First-principles data

Formula	System	Method	Remark	Base-10 logarithm of the per-site reverse rate constant in s⁻¹ at 300 °C and unit coverages
C₂H₂* → 2 CH* on Si-precovered Ir(111) (16.5 Si/nm²)	cell cross-section 1.03 nm^2	harmonic transition-state theory on RPBE//rev-vdW-DF2	the surface itself rearranges; the layer rearranges into a lower form than its reference; the layer has a lower arrangement that the search missed; the layer is metastable	-11.8
bond scission of adsorbed CHCC that gives CH* and C2* on the Si-terminated (101̄2) surface of NbSi₂	-	harmonic transition-state theory on RPBE//rev-vdW-DF2	-	4.2